First-principles data

According to r2SCAN on HSE06 geometries, Y on La's site next to a vacancy of O in hexagonal La2O3 [P-3m1] (charge +1, spin 1/2, on the O site with 6 La at a mean 2.73 Å, about Cs symmetry, nucleus: La with 6 O at 2.30 to 2.72 Å, with the most spin, mean of 2 alike) (remark: the isotropic part lacks core polarization) has an isotropic part of the ¹³⁹La hyperfine tensor of 145 MHz and a lanthanum-139 axial hyperfine parameter b (with A∥ = a + 2b) of 23.1 MHz.